DFT results

transition-state theory on r²SCAN+rVV10 run on clean W(110), reaction BuCHCH2 → C6H11* + H* (by C-H scission; BuCHCH2 = 1-hexene), 10 Pa gas pressure, 1.13 nm² cell (remark: this method missed its lab check on sticking probabilities) finished: Arrhenius E_a of the reaction from the adsorbed state at 250 °C = 0.18 eV, log10 of the frequency factor for reaction of the adsorbed molecule in s⁻¹ at 250 °C = 13.1, log k (base 10, k in s⁻¹) for the surface reaction from the adsorbed state at 250 °C = 11.4, decadic logarithm of the reverse reaction rate constant, k in s⁻¹, at 250 °C = 6.9, log10 of the reaction probability at 250 °C = 0.0
LDA run on TiO2 with a rutile-type crystal structure, (100) layer lattice-matched to WO2 by in-plane strain, C2 symmetry, axes labeled as in ideal rutile (remark: the same calculation in r2SCAN+rVV10 missed its lab check; one mode may be slightly unstable; r2SCAN+rVV10 missed a lab check of how strain shifts anatase's soft mode; undoped rutile TiO2 comes out much too soft) finished: ω_soft (E ∥ a) = 165 cm⁻¹, wavenumber of the soft transverse optical phonon polarised along b = 128 cm⁻¹, soft phonon frequency for polarization along c = 174 cm⁻¹, soft-mode share of the a-axis lattice permittivity = 0.70, ratio of the soft-mode dielectric strength to the ionic permittivity along b = 0.33, relative contribution of the soft mode to the lattice dielectric constant along c = 0.97
HSE06 on r²SCAN geometries run on amorphous InGaZnO4 generated with a cooling rate of 270 K/ps, O atom (bonded to 1 In and 3 Zn; 2.86 Å from the defect) at interstitial H (charge -1; as a hydroxyl; nearest metals Ga at 2.3 Å, Ga at 2.3 Å, Zn at 2.4 Å, Zn at 2.5 Å and In at 3.2 Å) (remark: such values missed their lab check; a learned potential made the glass; metals trap two of the electrons, and in HSE06 such forms are almost never as stable as charge +1; includes a lasting rearrangement of the glass) finished: oxygen-17 quadrupolar coupling C_Q = 2.81 MHz
DD-PBE0 on HSE06 geometries run on c-indium sesquioxide, ruthenium incorporated on the indium sublattice (Ru_In), charge +2, spin 3/2, on the In site with 6 O at a mean 2.18 Å, about S6 symmetry, nucleus: O with 1 Ru at 1.96 Å and 3 In at 2.24 to 2.33 Å, 1.96 Å from the atom with the most spin, mean of 6 alike finished: ¹⁷O isotropic hyperfine coupling constant = -2.47 MHz, uniaxial hyperfine constant b of the oxygen-17 nucleus (A∥ = a + 2b) = 3.47 MHz, ¹⁷O quadrupolar coupling constant C_Q = -3.85 MHz, site spin magnetisation (Voronoi-cell integration) = 0.098 electrons
rev-vdW-DF2 run on the reaction Ru(CH3)Cl3* + H* → RuCl3* + CH4* on Al-terminated RuAl(100) (remark: this method missed its lab check) finished: activation energy E_a (reference: reactants adsorbed separately) = 0.71 eV
r²SCAN run on ferroelectric orthorhombic (Pca2_1) Hf0.25Zr0.75O2 with 6.25% uncompensated oxygen vacancies (per O site), cell and ions relaxed to zero stress, single Zr24Hf8O60 SQS cell (remark: not checked against measurements) finished: direction-averaged clamped-strain static permittivity = 25.2, mean optical dielectric constant = 6.01, static dielectric constant along the long a axis at fixed strain = 21.7, b-axis static k value at fixed strain = 26.7, static dielectric constant along the polar c axis at fixed strain = 27.2
PBEsol run on cobalt (space group No. 194), cleavage along the (10-10) plane (remark: this method missed its lab check; leaves out plastic flow and lattice trapping) finished: ideally brittle (Griffith) mode I toughness, minimised over crack front orientation = 1.34 MPa m^0.5, mode I critical stress intensity factor from the Griffith criterion, maximized over crack-front directions = 1.38 MPa m^0.5
RPBE//rev-vdW-DF2 run on surface reaction Rh(C2H4)(PF3)2_ads → Rh(PF3)2_ads + C2H4_ads over Rh(111) finished: transition-state energy relative to the adsorbed reactant = 0.28 eV